Computed values

compound & space group & theory & result \\
\hline
CaRh$_{2}$Sn & Fm$\bar{3}$m & DFT (r2SCAN) & unscreened plasma frequency 3.44 eV; rms electron group velocity at E$_{F}$ 5.37 ×10⁵ m/s; λ × ρ$_{0}$ 26.6 ×10⁻¹⁶ Ω m² \\
1T-tantalum(IV) selenide & - & r2SCAN+rVV10 & EFG tensor eigenvalue V$_{zz}$ for Ta -17.9 ×10²¹ V/m²; η of the EFG at Ta 0.00; magnitude of C$_{Q}$(Ta) 1372 MHz; highest ν$_{NQR}$(Ta) 294 MHz; EFG tensor eigenvalue V$_{zz}$ for Se -1.80 ×10²¹ V/m²; η of the EFG at Se 0.00 \\
Au2Al2SeS3 & C2 & DFT (r2SCAN) & electron effective mass at 4° from the normal to the ab plane 0.31 m_e; electron effective mass at 4° from the a axis 0.37 m_e; electron effective mass along the b axis 0.62 m_e \\
NaCaNi & P$\bar{3}$m1 & DFT (r2SCAN) & reflectance dip wavelength 410 nm; R at the reflectance dip 42 % \\
NiIrVS4 & Imma & DFT (r2SCAN) & EFG tensor eigenvalue V$_{zz}$ for Ni 4.23 ×10²¹ V/m²; η of the EFG at Ni 0.37; magnitude of C$_{Q}$(Ni) 16.6 MHz; highest ν$_{NQR}$(Ni) 8.48 MHz; EFG tensor eigenvalue V$_{zz}$ for V -2.99 ×10²¹ V/m²; η of the EFG at V 1 \\
Sc$_{2}$ZrCo$_{2}$ & C2/c & DFT (r2SCAN) & (ρλ)_max (worst transport axis) 25.0 ×10⁻¹⁶ Ω m² \\
HfTiAuN & Cmcm & DFT (r2SCAN) & 5d orbital population per Hf atom (occupied states) 2.9; hafnium 5d band centre (filled states only, Fermi level at zero) -3.15 eV; 3d orbital population per Ti atom (occupied states) 2.7; titanium 3d band centre (filled states only, Fermi level at zero) -2.66 eV; 5d orbital population per Au atom (occupied states) 9.5; gold 5d band centre (filled states only, Fermi level at zero) -5.25 eV \\
NaTlTeCl$_{6}$ & P$\bar{3}$1c & r2SCAN shifted to the HSE06 gap + spin-orbit coupling & ordinary index n$_{o}$ at 589 nm (E ⊥ c) 2.20; index of refraction for c-polarized light (589 nm) 2.22 \\
Ba$_{3}$ScBi$_{3}$ & P2$_{1}$/c & r2SCAN+rVV10 & average electron effective mass 2.00 m_e \\
Tl$_{3}$CaIn$_{3}$I$_{8}$ & R$\bar{3}$m & r2SCAN+rVV10 & EFG tensor eigenvalue V$_{zz}$ for Tl 3.51 ×10²¹ V/m²; η of the EFG at Tl 0.43; EFG tensor eigenvalue V$_{zz}$ for Ca 0.064 ×10²¹ V/m²; η of the EFG at Ca 0.00; magnitude of C$_{Q}$(Ca) 0.063 MHz; highest ν$_{NQR}$(Ca) 0.014 MHz \\
Ti$_{8}$FeNi$_{3}$ & P4/mmm & DFT (r2SCAN) & average net Bader charge per Ti atom 0.77 e; average net Bader charge per Fe atom -1.50 e; average net Bader charge per Ni atom -1.42 e \\
BiSbO$_{3}$ & R$\bar{3}$ & r2SCAN+rVV10 shifted to the HSE06 gap & ordinary index n$_{o}$ at 589 nm (E ⊥ c) 2.57; index of refraction for c-polarized light (589 nm) 2.52 \\
C$_{6}$H$_{16}$N$_{2}$O$_{6}$ & P2$_{1}$ & r2SCAN+rVV10 & 2p orbital population per N atom (occupied states) 3.8; VBM-referenced center of mass of the occupied N 2p partial DOS -6.97 eV \\
Hg$_{2}$PBrCl & C2/m & r2SCAN+rVV10 & formation energy -0.52 eV per atom \\
Ti$_{3}$Sb$_{2}$(PO$_{4}$)$_{6}$ & R3 & DFT (r2SCAN) & m* of holes parallel to the (001) plane 8.6 m_e; c-axis hole effective mass 14 m_e \\
La$_{3}$MgIr & P$\bar{1}$ & DFT (r2SCAN) & shear modulus of elasticity 10.1 GPa; Young's modulus 26.9 GPa; Poisson ratio 0.33; mass density 6.72 g/cc; bulk modulus B 18.3 GPa; universal anisotropy 6.1 \\